Computed values

| crystal | case | theory | remark | energy relative to the bulk rutile (P42/mnm) phase [meV per cation] |
|---|---|---|---|---|
| unsupported 10-cation-layer slab model of the rutile (P42/mnm) TiO2 (101) surface | zero adsorbate coverage | r2SCAN+rVV10 | not checked against measurements; these methods wrongly put other TiO2 phases below rutile | 229.9 |